Formula & Space group & Case & Theory & Remark & Surface energy [J m-2] \\
\hline
monoclinic Ca$_{2}$MoO$_{5}$ & #5 & (010) face & r2SCAN meta-GGA & may be polar & 0.81 \\
wolframite-type O$_{4}$ScTa & - & (11$\bar{1}$) face & r2SCAN meta-GGA & - & 1.15 \\
cubic Pb$_{2}$Rb$_{2}$S$_{3}$ & #199 & (211) face & r2SCAN+rVV10 & - & 0.35 \\
tetragonal Ag$_{9}$Al$_{2}$Ca & #141 & (110) face, alternative termination & r2SCAN meta-GGA & - & 0.94 \\
Ti5In4Al & P4/mmm & (105) surface & DFT (PBEsol) & - & 1.46 \\
hexagonal BPt$_{2}$Tm & #180 & (10$\bar{1}$0) face & r2SCAN meta-GGA & - & 1.88 \\
double perovskite Ba$_{2}$CuO$_{6}$Os & - & (123) face & r2SCAN meta-GGA & - & 0.68 \\
tetragonal Al$_{2}$Cr$_{3}$Mn & #99 & (110) face & r2SCAN meta-GGA & - & 1.69 \\
monoclinic Mg$_{3}$MnNi$_{3}$O$_{8}$ & #12 & (20$\bar{1}$) face & r2SCAN+U & - & 1.16 \\
Ni3Cu & I4/mmm & (112) surface & r2SCAN meta-GGA & - & 2.00 \\
tetragonal GeHgK$_{2}$Se$_{4}$ & #121 & (110) face & r2SCAN meta-GGA & may be polar & 0.73 \\
TaNb3Ni2 & Fmm2 & (111) surface, no spin & r2SCAN meta-GGA & - & 2.72 \\
rhombohedral Fe$_{6}$Ga & #166 & (11$\bar{2}$3) face & r2SCAN meta-GGA & - & 2.39 \\
CuEr4S3(201) surface & Cmmm & - & r2SCAN meta-GGA & - & 0.83 \\
orthorhombic P$_{2}$TiW & #44 & (114) face & r2SCAN meta-GGA & - & 2.34 \\
Mn3Fe3Ga2 & P-4m2 & (112) surface & r2SCAN meta-GGA & - & 1.66 \\
monoclinic AsSe$_{2}$ & #5 & (001) face & r2SCAN+rVV10 & - & 0.17 \\
monoclinic BaCsO$_{4}$P & #11 & (011) face & r2SCAN meta-GGA & - & 0.31 \\
Ca3Ni7B2 & R-3m & (10-14) surface, no spin & r2SCAN meta-GGA & - & 1.48 \\
Fe4Ni & Fmmm & (117) surface & r2SCAN meta-GGA & - & 2.51 \\
γ′-Co$_{3}$Ti & - & (100) face & r2SCAN meta-GGA & - & 2.45 \\
Zn2TeS & Cm & (30-1) surface & r2SCAN meta-GGA & - & 0.40 \\
V2OsC & P63/mmc & (20-21) surface & r2SCAN meta-GGA & - & 2.83 \\
A15 Ti3Ir & Pm-3n & (110) surface & r2SCAN meta-GGA & - & 2.18 \\